{"formula": "Np2O2IBr", "sg": "Imma, no. 74", "xc": "rev-vdW-DF2", "mean distance from Br to its 17 nearest neighbours [Å]": 3.695}